First-principles data

Task: estimate the r2SCAN+rVV10 result for an F atom (bonded to 2 Hf of the surface) of reacted hexafluorobutadiene (split into C4F5 (on O) and F (on Hf)) on HfO2(001) (monoclinic, aminated, 3.8 bridging NH2 + 3.8 bridging OH per nm²) (surface concentration Γ = 0.95 nm⁻²) (remark: the surface is metastable, as it has a lower form; other products may be lower).
Answer: shortest bond length F-Hf (to the surface) 2.08 Å, longest bond length F-Hf (to the surface) 2.17 Å and height above the adsorbate-free surface's top heavy atom -1.1 Å